Computed values

Nb2Co3Cu (space group R-3m) by LDA (remark: doubtful: it includes the strain energy of another functional's geometry) → E_f -0.1 eV atom⁻¹
CoAl6 (space group R-3m), magnetic ordering: ferromagnetic by MS-PBEl (remark: doubtful: it includes the strain energy of another functional's geometry) → E_f -0.1 eV atom⁻¹
cuprous oxide (space group P42/mnm) by SevenNet-l3i5 (machine-learned potential) → E_f -0.2 eV atom⁻¹ [measured: Cu2O (cubic, Pn-3m): formation enthalpy = -168.6 kJ/mol]
Sb2STe2 (space group Cm) by optB88-vdW (remark: doubtful: it includes the strain energy of another functional's geometry) → E_f -0.1 eV atom⁻¹
CsErSe2 (space group R-3m) by PBEsol → E_f -1.6 eV atom⁻¹
Sb2Se3 (space group P-3m1) by r²SCAN (remark: doubtful: it includes the strain energy of another functional's geometry) → E_f -0.3 eV atom⁻¹ [measured: Sb2Se3 (Pnma): formation enthalpy = -30.5 kcal/mol (298 K, high-temperature calorimetry)]
LaRuPtSi2 (space group P4/nmm) by vdW-DF2 → E_f -0.8 eV atom⁻¹
Ir2AgCu4 (space group R3m) by BEEF-vdW (remark: doubtful: it includes the strain energy of another functional's geometry) → E_f 0.1 eV atom⁻¹
Zr3Ir2Cu (space group P4/mmm) by SevenNet-0 (machine-learned potential) → E_f -0.6 eV atom⁻¹
Ca4PS2Cl (space group I4/mmm) by PBEsol → E_f -2.0 eV atom⁻¹
ordered Hg0.4Zn0.6Se (space group R3m) by SevenNet-0 (machine-learned potential) → E_f -0.5 eV atom⁻¹
V4SnC2Se (space group P-6m2) by LAK (remark: doubtful: it includes the strain energy of another functional's geometry) → E_f -0.4 eV atom⁻¹
GdPdSn2 (space group P4/nmm) by optPBE-vdW (remark: doubtful: it includes the strain energy of another functional's geometry) → E_f -0.6 eV atom⁻¹
Be2Zn3SSe4 (space group R3m) by HSE06 → E_f -0.9 eV atom⁻¹
Ni9ZnP2 (space group P4/mmm) by r²SCAN → E_f -0.2 eV atom⁻¹
Ti2VPtN (space group P4/mmm) by PBEsol → E_f -1.1 eV atom⁻¹
Cu2MgCl4 (space group I-42m) by PBEsol → E_f -1.0 eV atom⁻¹
Ba4AsI5 (space group Immm) by TPSS (remark: doubtful: it includes the strain energy of another functional's geometry) → E_f -1.8 eV atom⁻¹
UPt2P2 (space group P4/nmm) by PBEsol → E_f -0.6 eV atom⁻¹
Ag4Tl4S6TeSe (space group P1) by MS0 (remark: doubtful: it includes the strain energy of another functional's geometry) → E_f -0.1 eV atom⁻¹
Zr3Sb4 (space group I4/mmm) by PBEsol → E_f -0.6 eV atom⁻¹
AlYMg2 (space group Fm-3m) by HSE06 → E_f -0.1 eV atom⁻¹
Ba2Zn2In (space group C2/c) by HSE06 → E_f -0.3 eV atom⁻¹
CuBiSb (space group I4mm) by r²SCAN+D3(BJ) → E_f 0.3 eV atom⁻¹